First-principles data

InGaZnO4 (space group P2/m), Al on Ga's site next to a vacancy of O, Ga and Zn ordered in rows, charge +2, on the O site with 1 Ga at 1.94 Å and 3 In at 2.21 to 2.23 Å
functional: DFT-r2SCAN
remark: such values missed their lab check
initial-state O 1s binding-energy shift from the perfect crystal (one atom 1.7 Å from the defect's centre): 0.25 eV
initial-state O 1s binding-energy shift from the perfect crystal (mean over 2 atoms 1.9 Å from the defect's centre): 0.53 eV
initial-state O 1s binding-energy shift from the perfect crystal (one atom 3.0 Å from the defect's centre): 1.33 eV
initial-state O 1s binding-energy shift from the perfect crystal (one atom 3.7 Å from the defect's centre, the lower in value of 2 sorts there): 0.96 eV
initial-state O 1s binding-energy shift from the perfect crystal (one atom 3.7 Å from the defect's centre, the higher in value of 2 sorts there): 1.02 eV
initial-state O 1s binding-energy shift from the perfect crystal (one atom 3.8 Å from the defect's centre): 0.90 eV